Computed values

According to DFT-PBEsol, Tl2SnSeTe in P21/m (on the lattice of K2SnSeTe) has a real refractive index (589 nm) of 4.044, an Im(ñ) at 589 nm of 2.142, a real refractive index (193 nm) of 0.777 and an Im(ñ) at 193 nm of 1.546.